Relaxed structures from a DFT study of the In vacancy at the P core of the 90° Shockley partial in InP (F-43m)

They can include metastable forms and reference structures, such as a clean host or a free molecule. Learned potentials proposed many of the starting structures, and made any amorphous part.

The defect in the dipole's cell (In287P288, charge +1, net moment 2 μB), relaxed in r2SCAN:
575
Lattice="20.4103 -20.5032 0.021 22.9027 20.5032 -0.0398 0 0 16.707" pbc="T T T"
P 11.418 -10.704 0.022
P 21.123 -7.261 0.003
P 28.234 -7.312 -0.002
In 30.624 -6.515 0.013
In 8.948 -6.413 0.013
In 23.531 -6.401 0.003
P 30.544 -3.964 -0.002
P 8.853 -3.845 0.01
P 23.657 -3.845 -0.005
In 3.967 -3.008 0.001
In 18.906 -2.982 -0.001
In 26.061 -2.963 -0.003
P 3.585 -0.455 0.028
P 19.308 -0.441 -0.002
In 29.166 0.305 0.023
In 8.181 0.438 0.042
P 22.081 2.987 -0.005
P 15.017 3.118 -0.008
In 24.52 3.843 0.004
In 17.397 3.925 0.001
P 24.618 6.401 -0.003
P 17.447 6.468 0.01
In 27.059 7.21 0.022
In 34.317 7.204 -0.003
In 19.847 7.297 -0.002
P 12.654 9.829 -0.007
P 19.843 9.85 0.008
P 27.065 9.782 -0.005
In 29.486 10.632 0.007
In 15.042 10.687 0.041
In 22.248 10.69 -0.007
P 22.185 13.25 -0.012
P 29.441 13.207 -0.021
In 17.37 14.102 0.022
In 24.595 14.084 -0.021
P 24.459 16.647 -0.036
In 19.637 17.516 -0.02
P 37.658 -3.837 0.061
In 31.958 3.656 0.078
P 31.917 6.261 0.069
P 14.983 13.246 0.102
In 32.945 -3.467 0.183
In 14.553 0.611 0.203
P 33.843 0.221 1.325
In 12.049 0.638 1.431
P 35.997 -0.282 1.845
P 12.736 -3.723 1.944
In 12.661 -6.318 2.036
In 25.36 0.425 1.993
P 33.387 2.346 1.974
P 11.449 3.072 2.009
In 35.656 3.728 2.045
In 6.769 3.902 2.033
In 13.811 3.983 2.047
In 9.079 7.314 2.038
P 22.881 20.058 2.04
P 17.656 -17.492 2.087
In 20.062 -16.646 2.091
P 19.93 -14.093 2.091
P 27.105 -14.059 2.075
In 15.034 -13.272 2.098
In 22.328 -13.241 2.089
P 15.038 -10.69 2.091
P 22.283 -10.689 2.089
P 29.462 -10.653 2.082
In 10.213 -9.806 2.117
In 17.459 -9.826 2.093
In 24.679 -9.829 2.091
In 31.87 -9.847 2.095
P 17.503 -7.257 2.098
P 24.696 -7.282 2.09
P 31.839 -7.305 2.099
P 10.23 -7.208 2.095
In 19.928 -6.405 2.093
In 27.092 -6.436 2.094
P 5.218 -3.851 2.1
P 27.16 -3.897 2.078
P 20.07 -3.843 2.098
In 7.638 -2.973 2.132
In 22.497 -2.971 2.082
In 29.509 -2.954 2.111
In 15.265 -2.943 2.065
In 36.404 -2.871 2.071
P 30.318 -0.583 2.061
P 15.849 -0.441 2.145
P 22.905 -0.431 2.059
In 4.771 0.427 2.117
In 18.24 0.439 2.124
In 40.88 0.464 2.051
P 4.416 2.973 2.072
P 18.508 2.993 2.09
P 25.762 2.966 2.065
In 28.269 3.751 2.061
In 20.915 3.856 2.088
P 28.302 6.329 2.087
P 35.524 6.31 2.08
P 21.011 6.415 2.087
P 13.855 6.51 2.085
In 16.26 7.309 2.096
In 23.424 7.264 2.084
P 23.444 9.826 2.081
P 30.718 9.763 2.081
P 16.244 9.856 2.118
In 18.641 10.697 2.094
In 25.864 10.659 2.082
P 25.814 13.229 2.069
P 18.578 13.252 2.096
In 20.974 14.098 2.077
In 28.23 14.082 2.071
P 20.834 16.655 2.067
In 23.227 17.505 2.052
In 34.196 -6.387 2.217
P 7.233 -0.418 2.223
In 30.768 7.158 2.217
P 34.065 -3.773 2.369
P 12.182 -0.403 3.847
In 28.81 0.244 3.928
P 37.631 -3.803 4.137
In 11.594 -2.912 4.092
P 26.39 -0.5 4.121
P 39.614 -0.408 4.086
In 37.155 0.501 4.073
P 29.426 2.732 4.143
P 14.92 2.994 4.122
P 7.932 3.125 4.149
In 24.543 3.833 4.146
In 39.345 3.871 4.142
In 10.317 3.982 4.101
P 10.278 6.51 4.126
P 24.439 16.631 4.142
In 19.605 17.547 4.131
P 21.252 -17.521 4.183
In 23.64 -16.652 4.18
P 16.302 -14.081 4.181
P 23.523 -14.103 4.179
In 18.714 -13.236 4.179
In 25.91 -13.239 4.174
P 11.429 -10.714 4.185
P 18.678 -10.68 4.178
P 25.864 -10.693 4.177
In 13.824 -9.79 4.17
In 21.088 -9.832 4.178
In 28.256 -9.847 4.173
P 21.117 -7.276 4.178
P 28.249 -7.312 4.18
P 13.854 -7.196 4.151
In 30.653 -6.529 4.199
In 16.3 -6.374 4.185
In 23.521 -6.418 4.177
In 9.021 -6.299 4.186
P 30.593 -4.016 4.159
P 23.633 -3.869 4.175
P 16.413 -3.806 4.194
P 9.047 -3.68 4.188
In 3.94 -3.02 4.18
In 18.882 -2.966 4.183
In 26.035 -3.024 4.165
P 3.561 -0.468 4.165
P 19.33 -0.43 4.241
In 1.152 0.432 4.155
In 14.642 0.433 4.202
In 21.772 0.438 4.182
In 31.997 2.182 4.243
P 22.104 2.985 4.166
P 36.92 3.03 4.161
In 17.323 3.855 4.167
P 31.94 6.041 4.169
P 17.411 6.415 4.18
P 24.633 6.398 4.16
In 27.073 7.216 4.154
In 34.205 7.184 4.151
In 12.675 7.331 4.17
In 19.815 7.265 4.172
P 19.828 9.823 4.173
P 27.096 9.799 4.157
P 12.648 9.866 4.176
In 15.042 10.703 4.197
In 22.233 10.673 4.167
In 29.524 10.67 4.162
P 22.173 13.233 4.162
P 14.996 13.256 4.243
P 29.506 13.266 4.151
In 17.372 14.137 4.161
In 24.581 14.071 4.154
In 8.27 0.615 4.323
In 32.78 -2.839 4.447
P 32.089 -0.407 5.287
In 10.968 0.634 5.796
P 30.025 -0.642 6.043
In 30.77 7.142 6.14
P 36.124 -0.475 6.175
In 25.357 0.444 6.241
In 40.854 0.443 6.174
P 4.411 2.981 6.248
P 25.745 2.98 6.235
P 11.443 3.092 6.193
In 20.908 3.846 6.246
In 28.235 3.773 6.193
In 13.86 3.897 6.233
P 28.296 6.344 6.228
P 13.846 6.445 6.241
P 35.555 6.408 6.23
In 9.078 7.306 6.223
In 23.424 7.253 6.244
P 30.719 9.753 6.242
In 25.863 10.647 6.239
P 18.569 13.245 6.238
P 25.808 13.216 6.238
In 20.965 14.099 6.242
In 28.224 14.065 6.232
P 20.815 16.658 6.216
In 23.213 17.509 6.222
P 22.881 20.065 6.2
P 17.637 -17.509 6.276
In 20.046 -16.656 6.273
P 19.92 -14.101 6.27
P 27.103 -14.06 6.272
In 15.063 -13.228 6.265
In 22.321 -13.248 6.27
P 15.052 -10.658 6.256
P 22.28 -10.693 6.269
P 29.458 -10.659 6.262
In 10.213 -9.814 6.261
In 17.474 -9.818 6.265
In 24.676 -9.833 6.264
In 31.859 -9.841 6.289
P 17.516 -7.256 6.26
P 24.693 -7.284 6.267
P 31.837 -7.307 6.299
P 10.227 -7.215 6.272
In 27.092 -6.451 6.272
In 19.938 -6.403 6.266
In 34.197 -6.408 6.345
In 12.658 -6.325 6.258
P 5.207 -3.871 6.258
P 27.153 -3.909 6.272
P 20.077 -3.846 6.264
P 12.724 -3.727 6.258
In 29.551 -3.146 6.274
In 7.622 -2.985 6.254
In 22.502 -2.975 6.266
In 36.486 -3.008 6.267
In 15.23 -2.918 6.299
P 7.067 -0.46 6.298
P 22.928 -0.439 6.27
In 4.666 0.43 6.26
In 18.09 0.446 6.305
P 18.489 2.989 6.255
In 6.771 3.901 6.267
In 35.667 3.856 6.261
P 21.008 6.408 6.255
In 16.241 7.297 6.263
P 16.232 9.849 6.277
P 23.441 9.817 6.251
In 18.633 10.689 6.251
P 34.121 -3.855 6.39
P 15.61 -0.371 6.407
P 33.303 2.838 6.424
In 33.846 0.405 6.998
P 10.54 -0.473 8.062
In 29.071 0.41 8.238
In 37.367 0.408 8.205
In 13.832 -9.813 8.349
P 13.88 -7.233 8.329
P 37.674 -3.913 8.342
P 16.458 -3.839 8.347
In 11.271 -2.958 8.26
P 26.589 -0.443 8.291
P 39.761 -0.449 8.295
In 1.143 0.42 8.35
In 21.738 0.446 8.333
P 29.403 2.942 8.322
P 36.899 2.943 8.345
P 7.956 2.994 8.327
P 22.086 2.991 8.339
P 15.019 3.117 8.341
In 24.526 3.845 8.317
In 10.298 3.947 8.296
In 17.398 3.929 8.346
In 39.307 3.856 8.331
P 31.894 6.324 8.343
P 24.623 6.402 8.334
P 10.268 6.477 8.305
P 17.446 6.473 8.348
In 27.067 7.207 8.31
In 34.312 7.218 8.33
In 12.673 7.284 8.329
In 19.846 7.302 8.342
P 12.652 9.818 8.336
P 27.068 9.779 8.33
P 19.837 9.856 8.344
In 29.493 10.618 8.323
In 22.245 10.689 8.337
P 22.178 13.249 8.332
P 29.443 13.197 8.324
In 17.384 14.049 8.342
In 24.59 14.081 8.326
P 24.451 16.643 8.31
In 19.627 17.498 8.32
P 21.252 -17.529 8.358
In 23.638 -16.658 8.36
P 16.289 -14.089 8.357
P 23.528 -14.103 8.356
In 18.705 -13.239 8.358
In 25.906 -13.204 8.351
P 11.417 -10.693 8.364
P 18.676 -10.678 8.358
P 25.879 -10.659 8.353
In 21.087 -9.823 8.356
In 28.278 -9.812 8.35
P 21.124 -7.264 8.358
P 28.295 -7.265 8.36
In 8.947 -6.414 8.359
In 16.318 -6.4 8.351
In 23.532 -6.4 8.356
In 30.694 -6.428 8.386
P 30.781 -3.874 8.38
P 8.852 -3.847 8.362
P 23.664 -3.842 8.356
In 3.962 -3.013 8.352
In 18.904 -2.979 8.354
In 26.071 -2.967 8.351
P 3.585 -0.459 8.384
P 19.314 -0.439 8.354
In 8.18 0.435 8.395
In 31.877 3.746 8.395
In 15.037 10.684 8.367
P 14.982 13.235 8.404
In 33.189 -3.082 8.633
In 14.553 0.61 8.552
P 33.96 -0.648 9.377
In 12.051 0.635 9.78
P 36.046 -0.634 10.162
P 12.735 -3.72 10.297
P 17.653 -17.511 10.441
In 20.056 -16.651 10.444
P 19.926 -14.098 10.442
P 27.099 -14.067 10.428
In 15.034 -13.274 10.447
In 22.326 -13.24 10.441
P 15.035 -10.691 10.442
P 22.287 -10.685 10.441
P 29.451 -10.672 10.435
In 31.862 -9.892 10.444
In 17.458 -9.829 10.446
In 24.684 -9.82 10.441
P 24.711 -7.268 10.441
P 10.228 -7.203 10.448
In 19.928 -6.404 10.446
In 27.109 -6.417 10.439
In 12.661 -6.314 10.387
P 27.207 -3.865 10.433
In 22.492 -2.966 10.435
In 29.605 -3.036 10.445
In 15.263 -2.939 10.418
P 30.052 -0.505 10.395
P 22.906 -0.426 10.422
In 25.354 0.441 10.365
In 40.863 0.443 10.407
P 4.417 2.967 10.424
P 18.51 3 10.438
P 25.713 2.983 10.416
P 11.45 3.067 10.359
In 35.552 3.709 10.426
In 28.177 3.806 10.426
In 6.768 3.895 10.386
In 20.919 3.864 10.434
In 13.813 3.977 10.397
P 35.519 6.307 10.415
P 21.012 6.423 10.435
P 28.256 6.37 10.427
P 13.857 6.502 10.434
In 30.696 7.201 10.442
In 9.072 7.299 10.39
In 16.262 7.3 10.44
In 23.43 7.263 10.428
P 16.243 9.845 10.45
P 23.441 9.826 10.43
P 30.713 9.788 10.431
In 18.643 10.682 10.443
In 25.864 10.653 10.422
P 18.577 13.234 10.444
P 25.81 13.223 10.418
In 20.971 14.087 10.427
In 28.23 14.07 10.418
P 20.829 16.644 10.413
In 23.223 17.497 10.402
P 22.871 20.05 10.394
In 10.217 -9.796 10.454
P 31.843 -7.362 10.45
P 17.503 -7.259 10.452
P 5.216 -3.861 10.451
P 20.067 -3.842 10.452
In 36.521 -3.148 10.472
In 7.635 -2.978 10.484
P 15.85 -0.438 10.497
In 4.772 0.422 10.471
In 18.24 0.446 10.475
In 34.22 -6.53 10.569
P 7.234 -0.423 10.576
P 33.042 2.872 10.563
P 34.166 -4.003 10.76
In 32.349 0.422 11.077
P 12.181 -0.403 12.199
In 11.593 -2.912 12.445
P 39.578 -0.434 12.434
In 28.832 0.403 12.434
In 37.082 0.422 12.406
P 21.257 -17.527 12.528
In 23.643 -16.655 12.53
P 16.29 -14.106 12.529
P 23.518 -14.107 12.53
In 18.706 -13.249 12.529
In 25.905 -13.245 12.526
P 11.422 -10.69 12.54
P 18.676 -10.688 12.529
P 25.856 -10.699 12.529
In 28.247 -9.863 12.524
In 13.831 -9.78 12.522
In 21.086 -9.831 12.528
P 21.123 -7.273 12.528
P 28.239 -7.327 12.529
P 13.853 -7.19 12.504
In 30.651 -6.593 12.538
In 16.301 -6.371 12.537
In 23.526 -6.404 12.524
In 9.021 -6.3 12.541
P 30.629 -4.075 12.506
P 16.411 -3.803 12.547
P 23.65 -3.849 12.518
P 9.045 -3.682 12.541
In 3.938 -3.028 12.531
In 18.878 -2.962 12.535
In 26.052 -2.984 12.508
P 3.561 -0.475 12.517
P 26.429 -0.444 12.495
In 1.152 0.425 12.504
In 21.766 0.443 12.54
P 29.37 2.925 12.534
P 14.922 2.995 12.477
P 22.092 2.992 12.523
P 36.879 2.968 12.488
P 7.931 3.116 12.502
In 24.525 3.845 12.517
In 39.312 3.838 12.478
In 17.326 3.858 12.519
In 10.316 3.969 12.454
P 17.411 6.418 12.533
P 24.629 6.408 12.519
P 10.274 6.496 12.476
In 27.062 7.24 12.526
In 34.318 7.225 12.503
In 12.673 7.306 12.524
In 19.817 7.266 12.528
P 12.65 9.836 12.527
P 19.823 9.826 12.536
P 27.086 9.814 12.517
In 22.232 10.668 12.522
In 29.515 10.67 12.525
P 22.169 13.229 12.518
P 29.505 13.263 12.507
In 24.579 14.064 12.507
P 24.436 16.625 12.494
In 19.637 17.529 12.498
P 37.696 -3.893 12.586
P 19.324 -0.426 12.594
In 14.641 0.434 12.554
In 31.857 3.777 12.636
P 31.888 6.347 12.576
In 15.06 10.625 12.561
P 15.031 13.16 12.606
In 17.399 14.059 12.552
In 8.272 0.607 12.675
In 32.894 -3.079 12.806
P 32.253 -0.622 13.572
In 10.967 0.631 14.15
P 30.162 -0.638 14.363
In 29.518 -3.118 14.534
In 40.845 0.436 14.511
P 11.443 3.089 14.549
P 22.876 20.061 14.546
P 17.644 -17.514 14.603
In 20.051 -16.658 14.613
P 19.918 -14.103 14.621
P 27.098 -14.069 14.623
In 15.086 -13.219 14.617
In 22.319 -13.249 14.62
P 15.055 -10.652 14.608
P 22.276 -10.694 14.62
P 29.452 -10.675 14.612
In 31.858 -9.873 14.637
In 10.218 -9.811 14.637
In 17.478 -9.814 14.616
In 24.671 -9.833 14.614
P 17.519 -7.253 14.611
P 24.685 -7.283 14.616
P 31.835 -7.339 14.65
P 10.226 -7.214 14.629
In 19.941 -6.401 14.616
In 27.081 -6.448 14.61
In 12.658 -6.325 14.614
P 5.207 -3.872 14.611
P 27.134 -3.901 14.608
P 20.078 -3.844 14.611
P 12.722 -3.726 14.612
In 7.622 -2.985 14.609
In 22.503 -2.973 14.612
P 36.112 -0.477 14.572
P 22.924 -0.437 14.624
In 4.666 0.426 14.611
In 25.35 0.446 14.62
P 4.409 2.977 14.6
P 18.485 2.991 14.612
P 25.709 2.986 14.616
In 20.905 3.848 14.609
In 28.174 3.797 14.628
In 6.769 3.894 14.619
In 13.86 3.893 14.589
In 35.666 3.867 14.595
P 13.846 6.441 14.603
P 21.007 6.41 14.614
P 28.256 6.364 14.625
P 35.574 6.418 14.593
In 9.075 7.291 14.573
In 16.246 7.281 14.63
In 23.424 7.254 14.611
P 23.439 9.818 14.609
P 30.712 9.779 14.626
In 25.86 10.648 14.61
In 18.637 10.681 14.63
P 18.577 13.238 14.649
P 25.806 13.217 14.596
In 20.972 14.095 14.608
In 28.223 14.065 14.589
P 20.829 16.655 14.592
In 23.224 17.507 14.583
In 34.23 -6.533 14.698
In 36.518 -3.004 14.663
In 15.228 -2.918 14.653
P 7.068 -0.461 14.653
In 18.083 0.448 14.659
P 33.263 2.939 14.694
In 30.697 7.189 14.688
P 16.24 9.83 14.662
P 34.186 -3.973 14.781
P 15.605 -0.37 14.761
In 33.846 0.507 15.323
P 10.54 -0.472 16.418
In 11.272 -2.958 16.617
P 26.621 -0.453 16.63
P 39.775 -0.434 16.649
In 37.403 0.477 16.555
P 36.954 3.001 16.643
P 21.246 -17.53 16.706
In 23.634 -16.664 16.71
P 16.306 -14.067 16.712
P 23.521 -14.111 16.708
In 18.72 -13.225 16.713
In 25.899 -13.22 16.703
P 18.68 -10.668 16.71
P 25.859 -10.678 16.704
In 28.257 -9.851 16.699
In 13.833 -9.817 16.706
In 21.09 -9.819 16.71
P 13.88 -7.236 16.682
In 16.319 -6.401 16.704
P 16.459 -3.841 16.7
In 1.142 0.421 16.696
In 21.73 0.442 16.688
P 29.46 2.872 16.664
P 7.956 2.997 16.681
In 39.356 3.887 16.659
In 10.299 3.95 16.651
P 10.269 6.481 16.661
In 12.674 7.291 16.688
